| Formula | Space group | Method | Remark | Energy of mixing from Si and C in the Ia-3 structure [meV/atom] |
|---|---|---|---|---|
| SiC3 | #9 | SCAN | doubtful: it includes the strain energy of another functional's geometry | 64.07 |